Computed values

[r²SCAN+rVV10] perovskite SrTiO3 with 1 Ba for Sr in 4 formula units, (001) film at +1% biaxial strain, space group Pmm2, pseudocubic axes a ≤ b (remark: not checked against measurements; for one orientation of the dopants; omits the quantum motion that keeps real SrTiO3 non-polar; includes local shifts around the defects): mean polar displacement of Ti along a = 0.098 Å, mean polar displacement of Ti along b = 0.098 Å, mean polar displacement of Ti along c = 0.000 Å
[ωB97M-V//r²SCAN+rVV10] Si(100)-(2×1), with one H on each dimer atom, reaction HfCp2Me2 → Hf(C5H5)2Me* + Me* (opening one of the surface's Si-Si bonds; HfCp2Me2 = bis(cyclopentadienyl)dimethylhafnium), 1.18 nm² cell (remark: r2SCAN+rVV10 missed its lab check on barriers; a lower path may exist): activation barrier (from the adsorbed state) = 2.17 eV, transition-state energy (relative to the separated reactants) = 1.49 eV
[r²SCAN] F on O's site in amorphous In-Ga-Zn oxide (In:Ga:Zn = 2:3:1), charge -1, as a fluoride ion, with two electrons trapped near it, with F bonded to Ga at 1.89 Å, In at 2.21 Å (remark: a learned potential made the glass; in a larger cell the conduction band may take its electrons): highest harmonic wavenumber of the defect's atoms, with the host held = 445 cm-1, Bader charge of that F = -0.80 e
[r²SCAN] Cu (Fm-3m, #225), unsupported 1.24-nm-thick nanosheet with (111) faces, made, 6-atomic-layer slab, ordered N adsorption on the top side at a coverage of 9 × 10¹⁴ atoms/cm² (remark: not checked against measurements; the adsorbed layer is unstable against desorbing as molecules): adsorption energy per N atom (against ½ N2, negative if bound, without zero-point energy) = 1.93 eV
[RPBE//r²SCAN+rVV10] clean C54-TiSi2(001) surface, reaction C4H7O* → C3H7* + CO* at a full inhibitor layer of butanal (bound by butanal → C4H7O* + H*; 3.8 per nm²), supercell area of 1.57 nm² (remark: r2SCAN+rVV10 missed its lab check on layers' densities and losses; the products may lie far above their lowest places; the slab has a lower form): reaction energy (to the adsorbed products) = 1.28 eV
[r²SCAN] SiC (P6_3mc, #186), boron occupying the silicon site at a single Shockley fault with (4,2) stacking on the (0001) plane, 6H polytype, Zhdanov notation read towards the Si face, charge state -1: Bader charge of B (on the site nearest the fault plane) = 1.74 e, distance from B to its nearest atom (on the site nearest the fault plane) = 1.766 Å, Bader charge of B (far from the fault) = 1.73 e, distance from B to its nearest atom (far from the fault) = 1.766 Å
[ωB97M-V//ωB97X-D3(BJ)] gas-phase dissociation GaH2(NHMe)⁻ → GaH(NHMe) + H⁻ (remark: not checked against measurements; the ion is at best metastable): dissociation energy at 0 K = 2.56 eV
[scalar-relativistic ωB97M-V] pair of neutral Rh and Hf atoms in vacuum, lowest state found, E(AB) − E(A) − E(B) (remark: not checked against measurements; lacks spin-orbit coupling, which matters here): interaction energy (1.1 Å apart) = 128.2 eV, interaction energy (1.2 Å apart) = 76.22 eV, interaction energy (1.3 Å apart) = 44.20 eV, interaction energy (1.4 Å apart) = 24.36 eV, interaction energy (1.5 Å apart) = 12.12 eV, interaction energy (1.6 Å apart) = 4.696 eV
[unimolecular rate theory on PBE0-D3(BJ)] gaseous TaI5, 10 Pa partial pressure, N2 buffer gas at 100 Pa (remark: the same calculation in ωB97M-V missed its lab check on main-group rates): log10 of an upper bound on the total one-step unimolecular decomposition rate in s⁻¹ (100 °C) = -8.9, log10 of an upper bound on the total one-step unimolecular decomposition rate in s⁻¹ (200 °C) = -3.7, log10 of an upper bound on the total one-step unimolecular decomposition rate in s⁻¹ (300 °C) = -0.6, log10 of an upper bound on the total one-step unimolecular decomposition rate in s⁻¹ (400 °C) = 1.3, temperature at which an upper bound on the total one-step unimolecular decomposition rate reaches 0.01 s⁻¹ = 250 °C
[rev-vdW-DF2] Mo–F bond cleavage in adsorbed MoF, leaving Mo* and F*, on Mo3Si(110) with Si termination (remark: this method puts whole depositions too far uphill): reaction energy (each species adsorbed separately) = 0.46 eV
[HSE06 ΔSCF on r²SCAN+rVV10 geometries] α-cristobalite SiO2(101) with 4.9 single silanols per nm², Cl atom (in Cl5Si2; bonded to Si; one of 5 alike) of the adsorbed product of the step O-H* + Si2Cl6 → O-Si(SiCl3)Cl2* + HCl (SiCl3 = trichlorosilyl), coverage 0.61 per nm² (remark: its lab check passed, but had no case like this; the product may have lower forms): core-level Cl 2p3/2 binding energy (from the vacuum level of the adsorbate-free surface, calibrated to one measured line) = 206.04 eV
[r²SCAN ΔSCF on r²SCAN+rVV10 geometries] amorphous Al2O3 with 7.2 OH per nm², Cl atom (bonded to Ge; Cl-Ge 2.23 Å) of intact adsorbed GeCl4, coverage 0.90 per nm² (remark: its lab check passed, but had no case like this; one small patch, and a learned potential made the glass; the surface is metastable, as it has a lower form; a bond of the surface opens): core-level Cl 2p3/2 binding energy (from the vacuum level of the adsorbate-free surface, calibrated to one measured line) = 203.78 eV
[rev-vdW-DF2] reaction Al(N(CH3)3)* → Al* + N(CH3)3* on Al-terminated γ-TiAl(110) (remark: this method missed its lab check): activation barrier from the adsorbed reactant = 0.86 eV
[PBEsol] Co (P63/mmc), free-standing 0.74 nm thick (11-20) film, 6 atomic layers, 300 K, current along [0001], by projection on atomic spheres: share of the ballistic conductance (layer 1 from the top) = 15.7 %, share of the ballistic conductance (layer 2 from the top) = 16.1 %, share of the ballistic conductance (layer 3 from the top) = 18.2 %
[a collision-limit estimate on PBE0-D3(BJ)] gas-phase reaction Hf(NMe2)3(SMe) → Hf(NMe2)3 + SMe (remark: not checked against measurements): log10 of an upper bound on the high-pressure rate constant in s⁻¹ (200 °C) = -23.8, log10 of an upper bound on the high-pressure rate constant in s⁻¹ (300 °C) = -16.4, log10 of an upper bound on the high-pressure rate constant in s⁻¹ (400 °C) = -11.2
[B3LYP-D4/C-PCM] aqueous cleavage of the Si-O bond of Si(CH3)2(CH2OC(O)(C(CH3)(=CH2)))-OCH3 by OH⁻, 3 extra explicit H2O, [etchant] = 1 M, associative pathway (remark: this method missed its lab check): Gibbs energy rise at 25 °C (between the two points that set ωB97M-V's barrier) = 64.3 kJ/mol
[PBE0-D3(BJ) on r²SCAN+rVV10 geometries] Si3N4 in the amorphous state, reaction Si-N + NH3 → Si-NH2 + H-N of one molecule with one Si-N bond, for one representative 1.74 Å Si–N bond, attacked Si coordinated by 4 N, leaving N by 3 Si, at 118° and 124° to the breaking bond (remark: the same calculation in r2SCAN+rVV10 missed its lab check on reaction energies; a learned potential made the glass; other bonds change too; the attacked bond doesn't fully break): reaction energy (from the free gas and the empty glass, negative if favourable) = 2.11 eV
[optB88-vdW//r²SCAN+rVV10] bare Ru(0001) slab, reaction HfCp(NMe2)3 → Hf(C5H5)(NMe2)2* + NMe2* (HfCp(NMe2)3 = (cyclopentadienyl)tris(dimethylamido)hafnium) at a full inhibitor layer of benzenethiol (bound by PhSH → C6H5* + S* + ½ H2; 1.9 per nm²), supercell area of 1.57 nm² (remark: not checked against measurements; from a constrained structure, not a true saddle; the inhibitors move aside, over an unknown barrier): transition-state energy (relative to the separated reactants) = 0.68 eV, activation barrier (from the adsorbed state) = 1.75 eV, shift of the transition-state energy by the inhibitor (inhibited less uninhibited surface, each at its best site) = 2.39 eV
[r²SCAN+rVV10] hydroxylated wurtzite ZnO(0001), with 5.6 bridging OH per nm², surface O atom (bonded to Zn, and to Mo of the adsorbate; accepting an H bond from O; 0.6 Å above the adsorbate-free surface's top heavy atom) beside intact adsorbed MoO2Cl2, coverage 0.92 per nm² (remark: the slab has an unscreened polarization field; partly dissociated, with a bond stretched by over 18%; a bond of the surface opens): bond length O-Zn = 2.02 Å, bond length O-Mo (to the adsorbate) = 1.78 Å, hydrogen-bond length from H to its acceptor (accepted from O) = 1.92 Å
[r²SCAN+rVV10] a free-standing (101) film of 4 cation layers cut from polar orthorhombic (Pca21) Hf0.5Zr0.5O2, polar axis c, Hf and Zr in alternate planes, with 1 × (F⁻ added on the positive face and O replaced by F on the negative face) per 37 Å² cell (remark: not checked against measurements): mean bond length in cation layer 1 (counted from the polarization's positive face) = 2.053 Å, mean bond length in cation layer 2 (counted from the polarization's positive face) = 2.156 Å, mean bond length in cation layer 3 (counted from the polarization's positive face) = 2.147 Å, mean bond length in cation layer 4 (counted from the polarization's positive face) = 2.022 Å
[r²SCAN + SOC + Boltzmann transport with a constant mean free path] Y-Zn-Sn compound YZnSn (P6_3/mmc, #194), after r2SCAN structural relaxation (remark: the same calculation in r2SCAN missed its lab check): ordinary weak-field Hall coefficient at 295 K (negative if electron-like) (field along a) = -22.9 ×10⁻¹⁰ m³/C, ordinary weak-field Hall coefficient at 295 K (negative if electron-like) (field along c) = 1.45 ×10⁻¹⁰ m³/C, ordinary weak-field Hall coefficient at 295 K (negative if electron-like) (averaged over directions) = -14.8 ×10⁻¹⁰ m³/C
[RPBE] interstitial C at the asymmetric 52.2° grain boundary (3 -4 0)/(2 -11 10) (Σ75) in CsCl-type RuAl, site ranked 113 of 125 from the most stable by a learned potential, 0.75 solute atoms per nm² (remark: not checked against measurements): segregation energy from its most stable site in bulk RuAl (negative if bound) = 1.07 eV
[r²SCAN] a-Ga-Zn-O (cation ratio Ga:Zn = 1:1), Zn atom (bonded to 4 O; 2.27 Å from the defect) at interstitial H (charge -1; as a hydroxyl; nearest metals Zn at 2.3 Å, Ga at 2.3 Å, Ga at 2.5 Å, Ga at 3.2 Å and Zn at 3.3 Å) (remark: such values missed their lab check; a learned potential made the glass; it may ionize in a larger cell; metals trap two of the electrons, and in HSE06 such forms are almost never as stable as charge +1; includes a lasting rearrangement of the glass): quadrupole coupling C_Q of ⁶⁷Zn = -21.8 MHz, field-gradient asymmetry η = 0.51
[rev-vdW-DF2] ScCp2Cl adsorbed on Sc/Si-terminated ScSi(010) (axes c < a < b): longest C-C bond length within the adsorbate = 1.45 Å, Sc-Cl bond length within the adsorbate = 2.64 Å